DFT results

Formula, System, Functional, Remark, Most stable defect charge state with the Fermi energy at the valence-band maximum of GaN [e], Stable charge state for the Fermi level at the GaN conduction band minimum [e]
interface-adjacent H interstitial in the Al2O3/GaN(0001) heterostructure, "depth 0.8 Å in GaN from interface 2 (N-polar (000-1) GaN/Al2O3), q = +1: bonded to 1 N, q = -1: bonded to 3 Al", DFT (r2SCAN), one site in one model; shallow levels aren't counted; its depth differs with its charge, 1, -1
Si dangling bond back-bonded to three N atoms near the interface of Si3N4 on the polar faces of GaN, depth 1.0 Å in a-Si3N4 from interface 2 with the N face (000-1) of GaN, HISS, one site in one model; shallow levels aren't counted, 1, -1
N vacancy with added O near the interface of SiO2 on the polar faces of GaN, "depth 1.3 Å in the GaN, Ga-polar (0001) face against SiO2, interface 1", HISS, one site in one model; shallow levels aren't counted; a charge that is stable in HSE06 wasn't tried in r2SCAN, 1, -1
N dangling bond (backed by three Ga) with S in place of the N near the interface of Al2SiO5 on GaN(0001), "depth 1.2 Å in the GaN, N-polar (000-1) face against Al2SiO5, interface 2", hybrid DFT (HSE06), one site in one model; shallow levels aren't counted, 1, 0.00
H interstitial near the interface of fully strained Al0.25Ga0.75N on GaN(0001), "depth 2.5 Å in GaN from interface 2 (N-polar (000-1) GaN/Al0.25Ga0.75N), q = +1: bonded to 1 N, q = -1: bonded to 3 Ga", DFT (r2SCAN), one site in one model; shallow levels aren't counted, 1, -1